First-principles data

[RPBE] Σ7 (321)[-111] symmetric tilt boundary in fcc Au doped substitutionally with K, 1 K atom per 0.32 nm² of GB, loaded normal to the GB at 0 K, lateral dimensions fixed, 44-site bicrystal, minimum width 5.1 Å, GB spacing 12 Å, strain relative to the clean bicrystal length, tension positive: normal stress under 0% tensile strain = -4.0 GPa, normal stress under 3% tensile strain = -1.0 GPa, normal stress under 6% tensile strain = -1.0 GPa, normal stress under 9% tensile strain = -1.6 GPa, normal stress under 12% tensile strain = -0.3 GPa, normal stress under 15% tensile strain = 1.6 GPa
[DFT-r2SCAN] yttrium at the coincidence-lattice interface of molybdenum (110) with the aluminum-terminated (0001) face of α-phase Al₂O₃, ground-state solute site, one solute per 0.77 nm² of interface, lattice-matched at 11:4 surface cells with a 7.1° twist, Al₂O₃ strained by 2.4% and -3.9% (remark: an idealized interface, with no sites tried inside the Al2O3): nearest O neighbour distance from the Y solute = 2.05 angstrom, Bader charge of the yttrium solute = 1.91 e, Voronoi cell volume of the Y solute = 15.3 Å³
[DFT-r2SCAN] amorphous In-Zn oxide (In:Zn = 1:3), In atom (with a share of the trapped electrons; neighbours O at 2.14, 2.16, 2.17 and 2.22 Å; nearest metal In at 2.93 Å; 1.98 Å from the defect) at an O vacancy (charge 0; the missing O was bonded to 2 In and 1 Zn; nearest metals In at 2.0 Å, In at 2.1 Å, Zn at 2.6 Å, Zn at 2.8 Å and Zn at 3.4 Å) (remark: a learned potential made the glass; it may ionize in a larger cell): Δns in the atomic sphere relative to the same atom without the defect = 0.07
[HSE06 on r2SCAN geometries] amorphous In-Zn-O with In:Zn = 2:1, O atom (bonded to 3 In and 1 Zn; 3.39 Å from the defect) at interstitial H (charge -1; as a hydroxyl; nearest metals In at 2.5 Å, Zn at 2.5 Å, In at 2.6 Å, In at 2.7 Å and In at 3.0 Å) (remark: such values missed their lab check; a learned potential made the glass; it may ionize in a larger cell; metals trap two of the electrons, and in HSE06 such forms are almost never as stable as charge +1): C_Q(¹⁷O) = -1.86 MHz
[RPBE//r2SCAN+rVV10] CaF2(111), reaction Ca* + 2 F* + CH3OH(g) → Ca vacancy + CaF(OCH3)(g) + HF(g) at a top Ca atom (originally bonded to 7 F), 1.52 nm² cell (remark: r2SCAN+rVV10 missed its lab check on which materials etch): total reaction energy per atom removed = 5.43 eV
[PBE0-D3(BJ)//ωB97X-D3(BJ)] the reactant complex of the gas-phase ligand exchange ReF6 + Al(CH3)2Cl → ReClF5 + Al(CH3)2F, doublet (remark: not checked against measurements; strong spin-orbit coupling is left out): relative enthalpy ΔH at 298 K (isolated reactants taken as zero) = -24.7 kJ/mol
[ωB97M-V//ωB97X-D3(BJ)] gas-phase dissociation Si(allyl)(OMe)3⁺ → Si(allyl)(OMe)2⁺ (rearranged) + OCH3 (remark: not checked against measurements): E_diss at 0 K = 2.77 eV
[r2SCAN ΔSCF on r2SCAN+rVV10 geometries] AlN(0001) slab with three F adatoms per four first-layer Al atoms, surface Al atom (bonded to 3 N, and to O of the adsorbate; 1.7 Å below the adsorbate-free surface's top heavy atom) beside intact adsorbed EtOH, adsorption density 1.00 nm⁻² (remark: its lab check passed, but had no case like this; the slab has an unscreened polarization field; the slab's own field lowers the top's lines by roughly 0.55 eV against the substrate's; a bond of the surface opens): EB(Al 2p3/2) − EB(substrate Al 2p3/2) = 0.29 eV, initial-state component of the Al 2p3/2 binding energy shift with respect to the substrate line = 0.04 eV